First-principles data

Within PBEsol, a (110) film of Mg₂Rh (about 11 Å thick, with Al for the outermost Mg) is found to have a computed VBM–CBM gap of 0.00 eV. Pb substituting for In in Ti6In2N (P4/mmm) (1 in 8) was studied in HSEsol, where its average DOS within approximately ±0.4 eV of the Fermi level equals 0.795 states/eV per atom. Within PBEsol, tetragonal UBiTe(100) surface (#129) (4.3 Å film) is found to have an E_vac − E_F of 4.29 eV. A substitutional In impurity at the Au site (In_Au) in tetragonal MgAu₂Sn (#123) (1 in 16) was studied in PBEsol, where its substitution energy equals 0.82 eV. monoclinic InAl₅ (#10) was studied in r2SCAN+D3(BJ)-ATM, where its average volume per atom equals 17.3 Å^3/atom. Within HISS, the (010) surface of Ca2AuGa (Amm2) (4.1 Å film) (remark: doubtful: it includes the strain energy of another functional's geometry) is found to have an E_surf of 0.65 J m⁻². Within PBEsol+SOC, the (001) surface of NpB12 (Fm-3m) (3.7 Å film) is found to have an E_surf of 4.05 J m⁻². Within OFR2, a substitutional Br impurity at the S site (Br_S) (site 2 of 6) in trigonal NbSn₄S₆Se₄ (#156) (1 in 24) is found to have an average DOS within approximately ±0.4 eV of the Fermi level of 0.249 states/eV per atom.